Simulation summary

GaBN₂ in P-4m2, No. 115 / HSE06 hybrid DFT (remark: doubtful: the cell and its end members may not have kept one structure) / E_mix (ref. BN and GaN, both F-43m) 364.1 meV atom⁻¹